First-principles data

We ran HSE on MoP2 (molybdenum diphosphide) [Cmc2_1] and found that its density of states within about 0.4 eV of the Fermi level is 0.112 states/eV per atom. When PdCo6 [P-3m1] is calculated with HSE, the density of states within about 0.4 eV of the Fermi level is 0.213 states/eV per atom, the spin polarisation near the Fermi level is 2.89 % and the largest spin moment on one atom is 2.321 μB. We ran LDA on a neutral W interstitial in WMo2VSe8 [Pmm2] (24-atom cell) and found that its density of states within about 0.4 eV of the Fermi level is 0.420 states/eV per atom, its spin polarisation near the Fermi level is 3.65 %, its net spin moment of the cell is 3.528 μB and its largest spin moment on one atom is 1.875 μB. We ran BEEF-vdW on Cu4Pd7Ti [P-3m1] and found that its density of states within about 0.4 eV of the Fermi level is 0.676 states/eV per atom. We ran GGA-PBEsol on In2GeSTe2 [P3m1] and found that its density of states within about 0.4 eV of the Fermi level is 0.407 states/eV per atom. We ran optB88-vdW on Cu3Au5 [P4/mmm] and found that its density of states within about 0.4 eV of the Fermi level is 0.296 states/eV per atom. When V_Te^× (site 3 of 3) in Mo2Ti2S5Te3 [P3m1] (simulation box of 36 atoms) is calculated with HSE, the density of states within about 0.4 eV of the Fermi level is 0.231 states/eV per atom. We ran optB88-vdW on Au_Ir in RhIrY2 [Fm-3m] (1-in-8 replacement) and found that its density of states within about 0.4 eV of the Fermi level is 0.442 states/eV per atom. We ran r²SCAN on Ni_Ge^× in Ni2La2GeSi [P4mm] (simulation box of 24 atoms) and found that its density of states within about 0.4 eV of the Fermi level is 0.762 states/eV per atom. We ran vdW-DF2 on In2NbTa2S6 [C2] and found that its density of states within about 0.4 eV of the Fermi level is 0.280 states/eV per atom. We ran LDA on NpB12 (neptunium dodecaboride) [Fm-3m] (remark: doubtful: the run may have ended in a false, metastable or unconverged electronic or spin state) and found that its density of states within about 0.4 eV of the Fermi level is 0.525 states/eV per atom and its largest spin moment on one atom is 0.051 μB. When TiWSi3C5 [P3m1] is calculated with GGA-PBEsol (remark: doubtful: the cell's symmetry or starting geometry may have kept it from a lower structure), the density of states within about 0.4 eV of the Fermi level is 0.314 states/eV per atom. When Pd4Sc5Si6 [Immm] is calculated with MN15-L, the density of states within about 0.4 eV of the Fermi level is 0.294 states/eV per atom. We ran r²SCAN on Se substituting for Te in Nb3AsTe3 [P63/m] (1 in 18) and found that its density of states within about 0.4 eV of the Fermi level is 0.411 states/eV per atom. When W3MoGe4Si4 [P4mm] is calculated with r2SCAN+SOC, the density of states within about 0.4 eV of the Fermi level is 0.164 states/eV per atom. We ran AM05 on Pt6AgIn [P4/mmm] and found that its density of states within about 0.4 eV of the Fermi level is 0.834 states/eV per atom. When cubic trivanadium silicide is calculated with r2SCAN+rVV10, the density of states within about 0.4 eV of the Fermi level is 1.176 states/eV per atom. When C_i^× in CrTi4CN4 [R3m] (simulation box of 40 atoms) is calculated with GGA-PBEsol, the density of states within about 0.4 eV of the Fermi level is 0.408 states/eV per atom, the spin polarisation near the Fermi level is 5.85 % and the largest spin moment on one atom is 1.925 μB. We ran r²SCAN on V_As^× (site 1 of 2) in Ga3N2As [P3m1] (simulation box of 36 atoms) and found that its density of states within about 0.4 eV of the Fermi level is 0.056 states/eV per atom. We ran r2SCAN+rVV10+SOC on Ti4GaGe7 [C2] and found that its density of states within about 0.4 eV of the Fermi level is 0.272 states/eV per atom. We ran GGA-PBEsol on GaIr2Sr2Si [P4mm] and found that its density of states within about 0.4 eV of the Fermi level is 0.475 states/eV per atom. When Be_Cu (site 2 of 3) in Cu2C3S3 [P-1] (1-in-8 replacement) is calculated with HSE, the density of states within about 0.4 eV of the Fermi level is 0.131 states/eV per atom. When Sn_Te^× (site 2 of 2) in SnSTe [C2] (simulation box of 24 atoms) is calculated with GGA-PBEsol, the density of states within about 0.4 eV of the Fermi level is 0.288 states/eV per atom. We ran HISS on As substituting for O (site 2 of 3) in Ba6O5F [C2/m] (1 in 15) and found that its density of states within about 0.4 eV of the Fermi level is 0.146 states/eV per atom. When TiVS2 [P-31m] is calculated with vdW-DF2, the density of states within about 0.4 eV of the Fermi level is 0.988 states/eV per atom. When Al2Cr2V3 [R-3m] is calculated with r²SCAN (remark: doubtful), the density of states within about 0.4 eV of the Fermi level is 0.609 states/eV per atom, the spin polarisation near the Fermi level is 25.63 % and the largest spin moment on one atom is 2.210 μB. When V_Ta^× (8-fold site) in Mo3Ta4 [I4/mmm] (simulation box of 35 atoms) is calculated with r²SCAN, the density of states within about 0.4 eV of the Fermi level is 0.895 states/eV per atom. When NiSr3 [P6_322] is calculated with GGA-PBEsol (remark: doubtful: the average over energy may be far from the value at the Fermi level itself, and can even change the other way), the density of states within about 0.4 eV of the Fermi level is 0.651 states/eV per atom. When Bi2In12AgCu [I4/mmm] is calculated with HSE, the density of states within about 0.4 eV of the Fermi level is 0.376 states/eV per atom. When Al6Ir5 [Immm] is calculated with HSE, the density of states within about 0.4 eV of the Fermi level is 0.202 states/eV per atom. When Li_Ag in AgPtNb6 [Pm-3] (1-in-4 replacement) is calculated with GGA-PBEsol, the density of states within about 0.4 eV of the Fermi level is 1.020 states/eV per atom. We ran BEEF-vdW on a neutral Pt interstitial in Sr2RhPt3Si4 [P-4m2] (30-atom cell) and found that its density of states within about 0.4 eV of the Fermi level is 0.458 states/eV per atom.